r2SCAN on r2SCAN+rVV10 geometries predicts that a surface Mo atom (bonded to H and 10 Mo, and to Si of the adsorbate; 0.1 Å above the adsorbate-free surface's top heavy atom; one of 3 alike) beside reacted SiH3(NiPr2) (split into C6H16NSi (on Mo) and H (on Mo)) on clean Mo(110) (θ = 0.89 nm⁻²) (remark: other products may be lower) has a Bader charge of Mo (ground state) of 0.17 e, a Bader charge of Mo (with the core hole, counting its charge) of -0.32 e and a range of the initial-state Mo 3d5/2 shifts over the like atoms (highest less lowest) of 0.11 eV. DFT (r2SCAN) predicts that an excess Mo atom dissolved in fluorosilicate glass (SiOF) at 7% F (charge state +2, ground-state site in each structural model, averaged over models) (remark: the glass is a bond-switching model) has a Bader charge of Mo of 1.54 e and a net spin moment of 4 μB. DFT (r2SCAN) predicts that Mo interstitial in a-SiOCN with 11% H (charge state +3, ground-state site in each structural model, averaged over models) (remark: the glass is a bond-switching model) has a Bader charge of Mo of 1.87 e and a net spin moment of 3 μB. r2SCAN on r2SCAN+rVV10 geometries predicts that a Mo atom (in C5MoO5; bonded to 5 C, and to Si and 2 Ni of the surface) of reacted Mo(CO)6 (split into C5MoO5 (on Ni and Si) and CO (on Ni)) on clean NiSi(010) (Pnma setting, b the shortest axis) (θ = 0.89 nm⁻²) (remark: the thin slab distorts; the surface is metastable, as it has a lower form; other products may be lower) has a Bader charge of Mo (ground state) of 1.24 e, a Bader charge of Mo (with the core hole, counting its charge) of 0.89 e and an adsorbate's gain of Bader electrons with the core hole (which overstates the charge transfer) of 0.83. DFT (r2SCAN) predicts that a Mo atom (bonded to 2 O at 2.10 to 2.28 Å, 1 N at 2.11 Å and 4 Mo at 2.77 to 3.27 Å; bonded to the added N; in the electrode's outer plane) at interstitial N (1.3 Å outside the electrode's outer plane) in a stack of amorphous Al2O3 between Mo(110) electrodes with 6.2 more O per nm² (remark: one small model of the interface; the stack has a lower, rebuilt form; includes a wider rearrangement of the stack) has a Bader charge of Mo (ground state) of 0.78 e.